Compound & Space group & System & Theory & Remark & Result \\
\hline
hafnium vanadium oxide Hf3VO8 & #38 & - & PET-OMat-S (machine-learned potential) & without LO-TO splitting & highest-frequency Γ mode without LO–TO splitting 708 cm^-1 \\
lanthanum rhenium oxide La2ReO5 & #87 & under uniaxial strain of -1.5% in the [110] direction & vdW-DF-cx & - & calculated min. direct gap 0.993 eV \\
hafnium niobium boride HfNbB2 & #31 & - & DFT (PBEsol) & - & mean atomic volume 12 Å³/atom \\
Al3B5N8 & Amm2 & at 2 GPa & r2SCAN+rVV10 & - & calculated min. direct gap 3.049 eV \\
Sr3NiV2O9 & P-3m1 & - & PBE+U & - & maximum site-projected spin moment 1.780 μ_B \\
cesium mercury selenide Cs2HgSe & #225 & - & r2SCAN meta-GGA & - & ΔEf -0.9 eV atom⁻¹ \\
calcium carbonate & #62 & +1.6% (001) biaxial strain, out-of-plane dimension fixed & PET-OMat-S (machine-learned potential) & - & E_strained − E_unstrained 3.369 meV/atom; ⟨σ∥⟩ (tension positive) 2.523 GPa \\
ordered In0.5Ga0.5P & #156 & -3% biaxial strain parallel to (0001) & DFT (PBEsol) & - & mean atomic volume 22 Å³/atom \\
cobalt nickel silicide CoNi3Si8 & #65 & +1.6% axial strain along [010] at fixed cross-section & PET-MAD-S 1.6 (machine-learned potential) & - & E_strained − E_unstrained 2.502 meV/atom; axial stress under uniaxial loading (tensile positive) 3.731 GPa \\
Tl2TeCl6 & #225 & +1.5% (001) biaxial strain, out-of-plane dimension fixed & PW91 & - & calculated energy band gap 2.2 eV \\
Sr3LaTaAl3O12 & #38 & - & r2SCAN meta-GGA & - & DOS within ~0.4 eV of EF 0.249 states/eV per atom \\
zinc metasilicate & #8 & -2% biaxial strain parallel to (001) & PBE+D4 & - & calculated min. direct gap 1.137 eV \\